Calculated properties

MoY3O6 (R-3, no. 148) (temperature: 300) was studied in Boltzmann equation in PET-OMat, on a structure that the potential relaxed and DFT didn't (remark: without scattering by spins), where its κL along b at 300 K (BTE, MLIP) equals 13.41 W/mK and its lattice thermal conductivity along [001] at 300 K obtained by solving the BTE with MLIP force constants equals 11.92 W/mK. double perovskite ReCoBa2O6 (temperature: 300) was studied in Boltzmann equation in PET-OMat, on a structure that the potential relaxed and DFT didn't (remark: without scattering by spins), where its κL along b at 300 K (BTE, MLIP) equals 4.36 W/mK and its lattice thermal conductivity along [001] at 300 K obtained by solving the BTE with MLIP force constants equals 4.36 W/mK.